Calculated properties

K3Cu2RhF9 (space group C2/m, No. 12)
functional: r²SCAN+U
V/N: 13.7 Å3/atom

ordered SrMg0.5Zn1.5 (space group Imm2, No. 44)
functional: DFT (r2SCAN)
occupation n_3d per Zn atom: 10
centre of gravity of the occupied Zn 3d states with respect to the Fermi energy: -7.35 eV

EuMgPb (space group Pnma, No. 62)
functional: DFT (r2SCAN)
formation energy from the elements: -0.59 eV/atom

La7Co2Bi3 (space group Cmmm, No. 65)
functional: r²SCAN+rVV10
density of states at the Fermi level: 0.63 per eV per atom

KBaInSb2 (space group C2/m), 121Sb Mössbauer spectrum
functional: r²SCAN+rVV10
site-averaged isomer shift δIS (rel. to InSb): 0.48 mm/s

MnP3O9 (space group Cc)
functional: r²SCAN+U
stiffness coefficient c44: 16.3 GPa
stiffness coefficient c55: 33.6 GPa
stiffness coefficient c66: 36.0 GPa
stiffness coefficient c15: 16.5 GPa
stiffness coefficient c25: -2.9 GPa
stiffness coefficient c35: 16.1 GPa

V6NiSb (space group Pm-3, No. 200)
functional: DFT (r2SCAN)
K0: 189 GPa

Hf4GaC3 (space group P63/mmc)
functional: DFT (r2SCAN)
V/N: 14.4 Å3/atom